Calculated properties

Formula	Symmetry	Method	net spin moment [μB/atom]
CuGaO2 (copper gallium oxide)	Pna21	r2SCAN	0.00
Na7NbSiSe8	P-4	r2SCAN	0.00